Crystal, Case, Method, Remark, "Infrared intensity (per cell, summed over both in-plane directions) [km/mol]"
clean Si(001)-2×1, "band of the antisymmetric Si-C stretch of C bonded to four Si (mixed with the bend of SiH bonded to C and two Si; skeletal bend at C bonded to four Si; one mode per cell) at the reacting site after the step SiH2Cl2(g) → SiHCl2* + H* (at the two atoms of one dimer (bare Si and bare C)), 2.4 nm² cell", GGA-PBEsol, "not checked against measurements; the product may have lower forms; less sure, as it couples to atoms that were held; rough, from few k-points", 1000